{"compound": "AuGaSSe", "space_group": "I2₁2₁2₁", "method": "GGA-PBE", "formation energy from the elements [eV/atom]": -0.3}
{"compound": "PbSn", "space_group": "R3̄m", "method": "r²SCAN", "formation energy from the elements [eV/atom]": 0.1}
{"compound": "CrZn₃Tl₂Se₄", "space_group": "P4̄m2", "method": "r²SCAN", "remark": "doubtful: it includes the strain energy of another functional's geometry", "formation energy from the elements [eV/atom]": -0.4}
{"compound": "PtNi₅", "space_group": "P2/m", "method": "DFT-LDA", "remark": "doubtful: it includes the strain energy of another functional's geometry", "formation energy from the elements [eV/atom]": 0.0}
{"compound": "GeSSe", "space_group": "P3m1", "method": "DFT-LDA", "formation energy from the elements [eV/atom]": -0.2}
{"compound": "TaNb₅As₂P₄", "space_group": "Imm2", "method": "GGA-PBEsol", "formation energy from the elements [eV/atom]": -1.0}
{"compound": "ZrNb₇N₈", "space_group": "Cmmm", "method": "PET-OMAD-S (machine-learned potential)", "formation energy from the elements [eV/atom]": -1.3}
{"compound": "Na₂NiCoAs₂", "space_group": "P4̄m2", "method": "GGA-PBE", "formation energy from the elements [eV/atom]": -0.3}
{"compound": "TaNbP₂", "space_group": "Pmm2", "system": "Pmm2-type order, 25% pairs of dissimilar atoms", "method": "RPBE", "remark": "doubtful: it includes the strain energy of another functional's geometry", "formation energy from the elements [eV/atom]": -0.9}
{"compound": "Na₂S₃", "space_group": "Cmc2₁", "method": "GGA-PBE", "formation energy from the elements [eV/atom]": -0.7, "measured": "Na2S3 (phase not stated): formation enthalpy = -103.4 kcal/mol (298 K)"}
{"compound": "Ba2AlTaO6", "space_group": "Fm-3m", "method": "r²SCAN", "remark": "doubtful: it includes the strain energy of another functional's geometry", "formation energy from the elements [eV/atom]": -3.3}
{"compound": "Rb₂Zn₃GeAs₄", "space_group": "C222", "method": "PET-OMat-S (machine-learned potential)", "formation energy from the elements [eV/atom]": -0.3}
{"compound": "AlBN₂", "space_group": "P6̄m2", "method": "rev-vdW-DF2", "formation energy from the elements [eV/atom]": -0.6}
{"compound": "InGa₄As₄Sb", "space_group": "R3m", "method": "GGA-PBE", "remark": "doubtful: it includes the strain energy of another functional's geometry", "formation energy from the elements [eV/atom]": -0.2}
{"compound": "SiGe₅P₈", "space_group": "Pm", "method": "LAK", "remark": "doubtful: it includes the strain energy of another functional's geometry", "formation energy from the elements [eV/atom]": 0.2}
{"compound": "CdZn₃O₄", "space_group": "Amm2", "method": "DFT-LDA", "remark": "doubtful: it includes the strain energy of another functional's geometry", "formation energy from the elements [eV/atom]": -1.5}
{"compound": "TaVC₂", "space_group": "R3̄m", "method": "GGA-PBE", "remark": "doubtful: it includes the strain energy of another functional's geometry", "formation energy from the elements [eV/atom]": -0.5}
{"compound": "VIrSi", "space_group": "P6̄2m", "method": "GGA-PBE", "formation energy from the elements [eV/atom]": -0.6}
{"compound": "LuMo₃Fe₅Ni₄", "space_group": "Cm", "method": "GGA-PBE", "formation energy from the elements [eV/atom]": -0.1}
{"compound": "GeSiC", "space_group": "P3m1", "method": "revTPSS", "remark": "doubtful: it includes the strain energy of another functional's geometry", "formation energy from the elements [eV/atom]": 1.1}
{"compound": "Ge₃P₄", "space_group": "I4̄3d", "method": "GGA-PBEsol", "remark": "doubtful", "formation energy from the elements [eV/atom]": 0.2}
{"compound": "Nb3Mn3Al2", "space_group": "R3m", "method": "PET-OMat-S (machine-learned potential)", "formation energy from the elements [eV/atom]": -0.1}
{"compound": "HfTiSi4", "space_group": "P2/c", "method": "MACE-MPA-0 (machine-learned potential)", "formation energy from the elements [eV/atom]": -0.5}
{"compound": "TlI", "system": "two-dimensional structure", "method": "r²SCAN", "remark": "doubtful: it includes the strain energy of another functional's geometry", "formation energy from the elements [eV/atom]": -0.8}